Calculated properties

FeCo6Pt in C2/m, No. 12 by r2SCAN → 11 component of the elastic stiffness tensor in Voigt notation 304 GPa, 12 component of the elastic stiffness tensor in Voigt notation 176 GPa, 13 component of the elastic stiffness tensor in Voigt notation 124 GPa, 22 component of the elastic stiffness tensor in Voigt notation 251 GPa, 23 component of the elastic stiffness tensor in Voigt notation 182 GPa, 33 component of the elastic stiffness tensor in Voigt notation 308 GPa
NaU3O5S3 in P-62m by r2SCAN → absolute value of the spin moment μ_S at the U site (SOC included) 0.83 μB
YPt8P2 in C2/m, No. 12 by r2SCAN → density of electronic states at ε_F 0.40 per eV per atom
Hf4Ru3Cu in Pmmm by r2SCAN → Hf 5d orbital occupancy per atom 2.9, hafnium 5d band centre (filled states only, Fermi level at zero) -2.76 eV, Ru 4d orbital occupancy per atom 7.4, ruthenium 4d band centre (filled states only, Fermi level at zero) -2.75 eV, Cu 3d orbital occupancy per atom 9.6, copper 3d band centre (filled states only, Fermi level at zero) -3.41 eV
NbCoRhPt in Pmmm, No. 47 by r2SCAN → absolute value of the spin moment μ_S at the Co site (SOC included) 1.64 μB
BiSb3Se6 in P2_1/m, No. 11 by r²SCAN+rVV10 → Bi 6s orbital occupancy per atom 2.0, Bi 6s-band center vs. VBM (occupied states) -10.83 eV, Bi 6p orbital occupancy per atom 2.3, Sb 5s orbital occupancy per atom 1.9, Sb 5s-band center vs. VBM (occupied states) -8.58 eV, Sb 5p orbital occupancy per atom 2.5
Pd2CuSn in Pmma, No. 51 by r2SCAN → Pd–Cu nearest-neighbor distance 2.69 Å, Pd–Sn nearest-neighbor distance 2.73 Å
CuO in P42/mmc by r2SCAN → dE_g/dP -3.4 meV/GPa, calculated slope of E_g versus the natural logarithm of volume 0.54 eV, calculated volume deformation potential of the minimum direct band gap 0.00 eV, volume dependence of the magnetic moment, ∂ln m/∂ln V 0.08, bulk modulus 159 GPa
Na2CuCl4 in C2/m, No. 12 by r²SCAN+U → energy above the hull (EAH) 15 meV atom⁻¹, calculated density 2.51 g cm⁻³
C18H10F2N2O4 in P-1, No. 2 by r²SCAN+rVV10 shifted to the HSE06 gap → refractive index n (λ → ∞) 1.96, high-frequency dielectric constant ε_∞ 3.86, index of refraction at 589 nm 2.18, Δn (long-wavelength limit) 0.567, refractive-index anisotropy at 589 nm 0.773, absorption threshold for vertical transitions at α = 1 μm⁻¹ 2.27 eV
Cs2RbMnCl6 in I4/mmm, No. 139 by HSE06 → maximum absolute site-projected moment within Mn spheres 3.71 μB
cobalt blue (CoAl2O4) by r²SCAN+U → Al–O nearest-neighbor distance 1.92 Å, Co–O nearest-neighbor distance 1.96 Å